Simulation summary

| Formula | Case | Theory | Remark | Energy relative to the same capacitor with a polar film [meV per formula unit] |
|---|---|---|---|---|
| shorted capacitor of tetragonal (P42/nmc) Hf0.5Zr0.5O2 (100) between O-ended IrO2(100) electrodes | 8 cation planes thick, ordered alloy, clamped to the polar phase's lattice, pseudocubic indices, fourfold axis in the plane along the polar phase's long axis, rutile IrO2 strained to fit the film, abrupt single-domain model | spin-polarized r2SCAN+rVV10 on geometries relaxed without spin | not checked against measurements; an electrode reconstructed; the reference film became distorted at an interface | -15 |